compound; symmetry; system; theory; net spin moment [μB per atom]; measured
TlVGe2O6; C2/c; -; PBE+U; 0.20; -
BiFeO3; R3m; at 4 GPa; DFT-PBEsol; 0.53; BiFeO3 (perovskite): saturation moment per atom 0.01 μB (in a saturating field, 5 K, weak ferromagnetism of canted antiferromagnet, epitaxial film, SQUID magnetometry)